DFT results

[HSE06] baddeleyite (ZrO2), Cl_O-Y_Zr associate, charge -1, spin 1/2, on the O site with 3 Zr at a mean 2.09 Å, about C1 symmetry, nucleus: Zr with 6 O at 2.09 to 2.29 Å and 1 Cl at 2.46 Å, with the most spin (remark: hardly checked against measurements for such a metal; much of the isotropic part may be the PAW potential's error; the isotropic part is numerically unsure by about 3 MHz; the orbital term is left out, and may be large; the isotropic part lacks core polarization): ⁹¹Zr isotropic hyperfine coupling constant = 60.4 MHz